[DD-RSH-CAM] Cu2ZnSiS4 (space group Pc), Al on Zn's site: transition level above valence band (+1/-1) = 3.04 eV, transition level below conduction band (+1/-1) = 0.70 eV
[r²SCAN with HSE06 band edges] orthorhombic Pd₃CaBa₂O₆ (space group Fmmm), V_O center, site 32p at 0.19 0.12 0.4 (remark: further charges may be stable): transition level above valence band (0/-1) = 2.10 eV, transition level below conduction band (0/-1) = 0.96 eV, transition level above valence band (-1/-2) = 2.70 eV, transition level below conduction band (-1/-2) = 0.36 eV
[DD-RSH-CAM] LaInS3 (space group Pnma), Sn on In's site (remark: further charges may be stable): transition level above valence band (+1/-1) = 1.58 eV, transition level below conduction band (+1/-1) = 0.38 eV
[HSE06] triclinic MgCaP₂O₇ (space group P1̄), V_Mg center: transition level above valence band (+2/+1) = 0.31 eV, transition level below conduction band (+2/+1) = 6.91 eV, transition level above valence band (-1/-2) = 1.39 eV, transition level below conduction band (-1/-2) = 5.83 eV
[r²SCAN with HSE06 band edges] Na2Ba2UO2S4 (space group P-1), Ho on Na's site (remark: further charges may be stable; 4f levels left out): transition level above valence band (+2/+1) = 1.09 eV, transition level below conduction band (+2/+1) = 1.47 eV
[DD-RSH-CAM] Sc(TeO3)F (space group Pnna), N on O's site, site 8e at 0.05 0.16 0.35: transition level above valence band (+1/0) = 1.99 eV, transition level below conduction band (+1/0) = 3.95 eV, transition level above valence band (0/-1) = 2.41 eV, transition level below conduction band (0/-1) = 3.53 eV
[r²SCAN] alpha-quartz GeO2 (space group P3121), Al on Ge's site next to N on O's site (remark: Al_Ge–N_O(+2) has rearranged away from the named sites; the host may rearrange around Al_Ge–N_O(+2)): transition level above valence band (+2/+1) = 0.46 eV
[r²SCAN with HSE06 band edges] kyanite (Al₂SiO₅) (space group P1̄), Ti_Al center, site 2i at 0.45 0.7 0.7: transition level above valence band (+1/0) = 3.88 eV, transition level below conduction band (+1/0) = 3.81 eV, transition level above valence band (0/-1) = 6.19 eV, transition level below conduction band (0/-1) = 1.51 eV